crystal; space group; system; functional; remark; density of states within about 0.2 eV of the Fermi energy [states/eV per atom]
BaZnSb2; I4/mmm; on the lattice of BaZnBi2; DFT (PBEsol); -; 0.213
ε-Au₃In; -; -; DFT (PBEsol); -; 0.304
Li5Si; P-62m; -; HSE06 hybrid DFT; -; 0.228
rhombohedral CaZrPI; R3m; keeping the SrZrPI lattice; DFT (PBEsol); doubtful: the average over energy may be far from the value at the Fermi level itself, and can even change the other way; 0.518